Formula	Symmetry	System	Method	Remark	Result
GaAs	F-43m, #216	interstitial H at the As core of the 90° Shockley partial, Burgers vector 1/6⟨112⟩, line along ⟨110⟩, glide plane (111), core structure: glide set, with the double-period reconstruction, one defect per 16.0 Å of line	DFT-r2SCAN	not checked against measurements; includes the potential of a charged line, which depends on the cell	(-1/-3) transition level above the bulk valence band maximum for the defect at the dislocation core 0.69 eV
SiC	P63mc	S on C's site at the C core of the basal 30° Shockley partial, 4H polytype, Burgers vector 1/3⟨1-100⟩, line along ⟨11-20⟩, glide plane (0001), core structure: glide set, with its core atoms paired along the line, one defect per 12.3 Å of line	DFT-r2SCAN	not checked against measurements	(+1/0) transition level above the bulk valence band maximum for the defect at the dislocation core 0.94 eV; bulk defect level (+2/+1) above E<sub>v</sub> 2.11 eV; bulk defect level (+1/0) above E<sub>v</sub> 2.38 eV
Si	Fd-3m, #227	Si vacancy at the perfect 60° dislocation, Burgers vector 1/2⟨110⟩, line along ⟨110⟩, glide plane (111), core structure: glide set, with a 5/7 ring and its core atoms paired along the line, one defect per 15.4 Å of line	DFT-r2SCAN	not checked against measurements	bulk defect level (+1/0) above E<sub>v</sub> 0.03 eV; bulk defect level (0/-1) above E<sub>v</sub> 0.56 eV; bulk defect level (-1/-2) above E<sub>v</sub> 0.70 eV